Q: What does DFT-PBEsol give for ordered Hg0.25Zn0.75Se0.5Te0.5 in P3m1?
A: The lowest optical phonon at the zone centre (negative if imaginary) is 21.02 cm⁻¹.

Task: estimate the PET-MAD-S 1.6 (machine-learned potential) result for CsRbCaBrI3 in Imm2.
Answer: lowest optical phonon at the zone centre (negative if imaginary) 10.42 cm⁻¹

Q: What does DFT-PBEsol give for CaCu2Al3 in P6/mmm?
A: The lowest optical phonon at the zone centre (negative if imaginary) is 114.4 cm⁻¹, the resistivity from phonons at 300 K (in the basal plane) is 10.35 μΩ cm, the resistivity from phonons at 300 K (along c) is 7.474 μΩ cm, the electron-phonon coupling constant λ is 0.249 and the electrons' mean free path at 300 K is 16.87 nm.

Task: estimate the DFT-PBEsol result for BeCu2GeTe4 in I-42m (on the lattice of BeCu2SiTe4).
Answer: lowest optical phonon at the zone centre (negative if imaginary) 56.02 cm⁻¹

Task: estimate the DFT-PBEsol result for Ga3P2Sb in I-4m2 (+1.6% biaxial strain in the (001) plane).
Answer: lowest optical phonon at the zone centre (negative if imaginary) 62.63 cm⁻¹, mean lattice thermal conductivity at 300 K 21.50 W/(m K), lattice thermal conductivity across the c axis at 300 K 25.02 W/(m K) and mean lattice thermal conductivity at 300 K with a single isotope of each element 22.23 W/(m K)

Q: What does EAM (force field) give for B11 TiCu (+2.4% biaxial strain in the (100) plane)?
A: The lowest optical phonon at the zone centre (negative if imaginary) is 155.7 cm⁻¹.

Task: estimate the DFT-PBEsol result for PdGe in P213.
Answer: lowest optical phonon at the zone centre (negative if imaginary) 65.00 cm⁻¹

Task: estimate the DFT-PBEsol result for FePd2Cu in P4/mmm.
Answer: lowest optical phonon at the zone centre (negative if imaginary) 110.3 cm⁻¹